First-principles data

Calculations on the gas-phase dissociative ionization e⁻ + SiH2(iBu) → SiH(iBu)⁺ + H + 2 e⁻ with CCSD(T)//ωB97X-D3(BJ) (remark: not checked against measurements) yield a thermodynamic threshold (T = 0 K) of 10.75 eV.
Calculations on dissociative ionization of gas-phase AlFCl by electron impact to give AlCl⁺ + F + 2e⁻ with ωB97M-V//ωB97X-D3(BJ) (remark: not checked against measurements) yield a thermodynamic threshold (T = 0 K) of 13.71 eV.